First-principles data

We ran LDA on hexagonal Co₃Au₃Sn₂ [#187] and found that its magnetic moment per atom is 0.3 μB per atom.